First-principles data

With HSE06 + spin-orbit coupling, we obtain for holes in In2SbP in I-42d a Seebeck coefficient at 900 K (doping 1e+18 per cm³) of 486 μV/K, a Seebeck coefficient at 900 K (doping 1e+19 per cm³) of 410 μV/K, a Seebeck coefficient at 900 K (doping 1e+20 per cm³) of 230 μV/K and a Seebeck coefficient at 900 K (doping 1e+21 per cm³) of 98 μV/K.